crystal, symmetry, case, functional, remark, result
InBi2Se4, R-3m, "2D form, 2 ML", r2SCAN+D4+SOC, -, work function 4.74 eV
InMnBr3, Pnma, -, vdW-DF2, -, largest spin moment on one atom 4.374 μB
Sr2PdNiAs4(0 1 0) surface, Amm2, 11.1 Å thick film, HSE06, -, density of states within about 0.2 eV of the Fermi level 0.403 states/eV per atom
Ti3Sn, I4/mmm, "vanadium-for-Ti substitution (site 1 of 2), 1 of 27 replaced", r2SCAN, "doubtful: the cells may be in different spin or electronic states, so their differences needn't come from the stated change", density of states within about 0.4 eV of the Fermi level 0.923 states/eV per atom
CuRuBr6, C2/m, "2D form, 2 ML", HSE06+D3(BJ), doubtful: this k-mesh is coarse for a metal, ionization energy 6.95 eV
ZrPd5As, P4/mmm, "neutral As vacancy, 28-atom cell, from the pure elements", HSE06, doubtful: it includes the strain energy of another functional's geometry, formation energy 1.31 eV
Ta5Mo4, I4/mmm, "(110) surface, 6.8 Å film", r2SCAN+SOC, -, density of states within about 0.2 eV of the Fermi level 0.873 states/eV per atom
TiTa6W, Pm-3, -, SCAN+rVV10, -, volume 17.4 Å³/atom
SrRuSi3, I4mm, "As(Si) defect (4-fold site), 1 of 27 replaced", r2SCAN, -, lattice constant a 4.258 Å; lattice constant c 10.07 Å; mean distance from the doped site to its 4 nearest neighbours 2.551 Å; change in volume per atom 0.637 %
Fe2Co3Ni4, C2/m, -, r2SCAN, -, density of states within about 0.2 eV of the Fermi level 0.660 states/eV per atom; spin polarisation near the Fermi level -59.60 %; largest spin moment on one atom 3.041 μB
ordered K0.5Li0.5Br, Cmcm, -, PET-MAD-S 1.6 (machine-learned potential), -, lowest optical phonon at the zone centre (negative if imaginary) -28.79 cm⁻¹
CuAuO2, P63/mmc, "(10-10) surface, 10.3 Å film", r2SCAN, -, computed band gap 0.00 eV